ScAlN2 (space group P3m1, no. 156)
functional: PET-MAD-S 1.6 (machine-learned potential)
volume: 12.4 Å³/atom

Ba2MgS2I2 (space group I4/mmm, no. 139)
functional: GLLB-SC
reciprocal of the direction-averaged inverse hole effective mass: 0.950 mₑ

GeSi3 (space group R-3, no. 148), [0001] axis strained uniaxially by -0.5%
functional: PET-OMAD-S (machine-learned potential)
ΔE vs. the undeformed cell: 0.171 meV atom⁻¹
uniaxial stress (tension positive): -0.583 GPa

Ga3Al2As4Sb (space group Imm2, no. 44)
functional: GFN1-xTB (tight binding)
frequency of the lowest Γ-point optical mode (negative values denote imaginary frequencies): 10.86 cm^-1

In3AlSb4 (space group P3m1, no. 156)
functional: SCAN+rVV10
volume: 33.0 Å³/atom

Li2Sr2PBi (space group P-6m2, no. 187)
functional: hybrid DFT (HSE06)
formation energy per atom: -0.97 eV atom⁻¹

BaSnS3 (space group R-3c, no. 167)
functional: MS1
average electron effective mass: 1.13 mₑ

Cd3SnTe4 (space group R-3m, no. 166)
functional: MACE-MPA-0 (machine-learned potential)
volume: 29.8 Å³/atom